Task: estimate the PBEsol result for CuRhLa2C in P4/mmm.
Answer: elastic constant C33 327.0 GPa, elastic constant C44 19.66 GPa, Drude plasma energy (mean over directions) 3.919 eV, Drude plasma energy (in the basal plane) 3.732 eV, Drude plasma energy (along c) 4.269 eV and resistivity times mean free path, ρλ (mean over directions) 17.86 10⁻¹⁶ Ω m²

Task: estimate the HSE06 result for Pd3NaB in P6/mmm.
Answer: elastic constant C33 277.2 GPa, elastic constant C44 1.19 GPa and Poisson's ratio (Hill average) 0.402

Task: estimate the PBEsol result for HfTi3Zn2 in P4mm.
Answer: elastic constant C33 143.6 GPa, elastic constant C44 112.7 GPa, Drude plasma energy (mean over directions) 3.711 eV, Drude plasma energy (in the basal plane) 4.017 eV, Drude plasma energy (along c) 3.008 eV and resistivity times mean free path, ρλ (mean over directions) 10.97 10⁻¹⁶ Ω m²

Q: What does r2SCAN give for Al2CuSe4 in I-42m?
A: The elastic constant C33 is 66.80 GPa, the elastic constant C44 is 28.47 GPa and the Poisson's ratio (Hill average) is 0.295.

Task: estimate the PBEsol result for Lu3Zn2Ga in P4/mmm.
Answer: elastic constant C33 101.9 GPa, elastic constant C44 65.17 GPa, Drude plasma energy (mean over directions) 4.056 eV, Drude plasma energy (in the basal plane) 4.137 eV, Drude plasma energy (along c) 3.887 eV and resistivity times mean free path, ρλ (mean over directions) 13.96 10⁻¹⁶ Ω m²

Q: What does PBEsol give for MgCN2 in R-3m?
A: The elastic constant C33 is 387.1 GPa, the elastic constant C44 is 2.13 GPa and the Poisson's ratio (Hill average) is 0.389.

Task: estimate the PBEsol result for Ti5Cr in P4/mmm.
Answer: elastic constant C33 147.4 GPa, elastic constant C44 22.16 GPa, Poisson's ratio (Hill average) 0.393, longitudinal speed of sound in a polycrystal 5.639 km/s, transverse speed of sound in a polycrystal 2.369 km/s and elastic Debye temperature 319.0 K

Task: estimate the r2SCAN+D3(BJ) result for Mo3ZrS6Te2 in P3m1.
Answer: elastic constant C33 53.46 GPa, elastic constant C44 11.82 GPa, largest spin moment on one atom 0.013 μB and Poisson's ratio (Hill average) 0.264

Q: What does PBEsol give for SnCuNb2 in P4/mmm?
A: The elastic constant C33 is 251.8 GPa, the elastic constant C44 is 103.2 GPa, the Drude plasma energy (mean over directions) is 5.131 eV, the Drude plasma energy (in the basal plane) is 5.339 eV, the Drude plasma energy (along c) is 4.689 eV and the resistivity times mean free path, ρλ (mean over directions) is 12.58 10⁻¹⁶ Ω m².

Task: estimate the PBEsol result for Ga3Ca3Ge2SbO14 in P321.
Answer: elastic constant C33 222.8 GPa, elastic constant C44 30.82 GPa, Poisson's ratio (Hill average) 0.355, longitudinal speed of sound in a polycrystal 5.713 km/s, transverse speed of sound in a polycrystal 2.709 km/s and elastic Debye temperature 389.7 K

Task: estimate the PBEsol result for PdNiTi4 in P4/mmm.
Answer: elastic constant C33 185.1 GPa, elastic constant C44 87.24 GPa, Poisson's ratio (Hill average) 0.319, longitudinal speed of sound in a polycrystal 6.008 km/s, transverse speed of sound in a polycrystal 3.096 km/s and elastic Debye temperature 420.1 K

Q: What does PBEsol give for AlCu2Ba in P6_3/mmc?
A: The elastic constant C33 is 76.41 GPa, the elastic constant C44 is 8.90 GPa, the Poisson's ratio (Hill average) is 0.332, the longitudinal speed of sound in a polycrystal is 3.873 km/s, the transverse speed of sound in a polycrystal is 1.942 km/s and the elastic Debye temperature is 230.7 K.

Task: estimate the PBEsol result for CdBeSi2P4 in I-4.
Answer: elastic constant C33 139.5 GPa, elastic constant C44 66.29 GPa, highest zone-centre vibration of the computed cell 528.1 cm⁻¹, Poisson's ratio (Hill average) 0.256, longitudinal speed of sound in a polycrystal 6.876 km/s and transverse speed of sound in a polycrystal 3.938 km/s

Q: What does PBEsol give for CuTiGe in P-62m?
A: The elastic constant C33 is 223.4 GPa, the elastic constant C44 is 110.1 GPa, the Poisson's ratio (Hill average) is 0.269, the longitudinal speed of sound in a polycrystal is 5.997 km/s, the transverse speed of sound in a polycrystal is 3.371 km/s and the elastic Debye temperature is 462.2 K.

Q: What does PBEsol give for NbTi2AlB in P4/mmm?
A: The elastic constant C33 is 350.8 GPa, the elastic constant C44 is 65.69 GPa, the Poisson's ratio (Hill average) is 0.246, the longitudinal speed of sound in a polycrystal is 7.497 km/s, the transverse speed of sound in a polycrystal is 4.352 km/s and the elastic Debye temperature is 577.5 K.

Task: estimate the PBEsol result for NiGaLa2B2N2 in P-4m2.
Answer: elastic constant C33 288.6 GPa, elastic constant C44 80.27 GPa, Poisson's ratio (Hill average) 0.273, longitudinal speed of sound in a polycrystal 6.082 km/s, transverse speed of sound in a polycrystal 3.401 km/s and elastic Debye temperature 475.7 K

Task: estimate the rVV10 result for VReS3Se in P3m1.
Answer: elastic constant C33 77.79 GPa, elastic constant C44 16.01 GPa and Poisson's ratio (Hill average) 0.262

Task: estimate the PBEsol result for Zn3Pt2Nb in P4/mmm.
Answer: elastic constant C33 202.2 GPa, elastic constant C44 109.7 GPa, Drude plasma energy (mean over directions) 4.951 eV, Drude plasma energy (in the basal plane) 5.113 eV, Drude plasma energy (along c) 4.611 eV and resistivity times mean free path, ρλ (mean over directions) 14.76 10⁻¹⁶ Ω m²

Task: estimate the PBEsol result for Pt3Cd2Cu in P-3m1.
Answer: elastic constant C33 283.2 GPa, elastic constant C44 46.00 GPa, Drude plasma energy (mean over directions) 6.598 eV, Drude plasma energy (in the basal plane) 6.768 eV, Drude plasma energy (along c) 6.244 eV and resistivity times mean free path, ρλ (mean over directions) 8.295 10⁻¹⁶ Ω m²

Q: What does PBEsol give for Zr2AgZn6 in P6/mmm?
A: The elastic constant C33 is 148.5 GPa, the elastic constant C44 is 48.26 GPa, the Poisson's ratio (Hill average) is 0.292, the longitudinal speed of sound in a polycrystal is 4.744 km/s, the transverse speed of sound in a polycrystal is 2.570 km/s and the elastic Debye temperature is 339.0 K.

Task: estimate the PBEsol result for VTi2ZrGe2 in P4mm.
Answer: elastic constant C33 286.9 GPa, elastic constant C44 63.18 GPa, Drude plasma energy (mean over directions) 3.432 eV, Drude plasma energy (in the basal plane) 3.840 eV, Drude plasma energy (along c) 2.417 eV and resistivity times mean free path, ρλ (mean over directions) 12.23 10⁻¹⁶ Ω m²

Q: What does HISS give for AuNi2Lu3 in P4/mmm?
A: The elastic constant C33 is 171.1 GPa, the elastic constant C44 is 37.76 GPa, the Poisson's ratio (Hill average) is 0.316, the longitudinal speed of sound in a polycrystal is 3.564 km/s, the transverse speed of sound in a polycrystal is 1.849 km/s and the elastic Debye temperature is 229.9 K.

Q: What does PBEsol give for VRh2Pd in P4/mmm?
A: The elastic constant C33 is 397.9 GPa, the elastic constant C44 is 170.4 GPa, the Drude plasma energy (mean over directions) is 4.792 eV, the Drude plasma energy (in the basal plane) is 4.898 eV, the Drude plasma energy (along c) is 4.573 eV and the resistivity times mean free path, ρλ (mean over directions) is 8.445 10⁻¹⁶ Ω m².

Task: estimate the PBEsol result for Pd2AgCu3 in P4/mmm.
Answer: elastic constant C33 192.0 GPa, elastic constant C44 104.1 GPa, Drude plasma energy (mean over directions) 5.727 eV, Drude plasma energy (in the basal plane) 5.749 eV, Drude plasma energy (along c) 5.682 eV and resistivity times mean free path, ρλ (mean over directions) 13.08 10⁻¹⁶ Ω m²